{"compound": "K2NiF4-type Rb₂NiF₄", "system": "parallel spin configuration", "method": "GGA-PBEsol", "remark": "doubtful", "calculated band gap [eV]": 0.56}
{"compound": "AlNb2Mo", "space_group": "Fm-3m", "method": "GGA-PBEsol", "formation energy from the elements [eV atom⁻¹]": -0.07}
{"compound": "tetragonal BaEuCu₂Se₂F₂", "space_group": "P4mm", "system": "+2% biaxial strain parallel to (001)", "method": "HSE06 hybrid DFT", "magnetic moment per atom [μ_B/atom]": 0.88}
{"compound": "monoclinic MgMnMo₂O₈", "space_group": "P2", "system": "-0.5% biaxial strain parallel to (010)", "method": "GGA-PBEsol", "harmonic average of the effective mass of holes over crystal directions [m₀]": 0.860, "maximum local spin moment [Bohr magnetons]": 4.098, "elastic strain energy [meV/atom]": 0.529, "avg. in-plane stress (+ = tension) [GPa]": -1.278}
{"compound": "tetragonal V₅RhIn₂", "space_group": "P4̄m2", "method": "r2SCAN meta-GGA", "lattice parameter a [Å]": 4.914, "lattice parameter c [Å]": 4.980, "density [g/cm³]": 8.107, "avg. NN distance r_NN [Å]": 2.514, "shortest center-to-vertex distance in the Rh coordination polyhedron [Å]": 2.490, "longest Rh–neighbour distance in the first coordination sphere [Å]": 3.047}
{"compound": "HfPt2S6", "space_group": "C2/m", "method": "HSE06 hybrid DFT", "calculated E_g^dir [eV]": 2.166}
{"compound": "triclinic Rb₂PbHfSe₄", "space_group": "P1̄", "system": "P1̄-ordered", "method": "GGA-PBEsol", "remark": "doubtful", "harmonic average of the effective mass of holes over crystal directions [m₀]": 0.558}
{"compound": "tetragonal Fe₃Ni₅", "space_group": "P4/mmm", "method": "PET-OMat-S (machine-learned potential)", "mean atomic volume [Å³ per atom]": 11.1}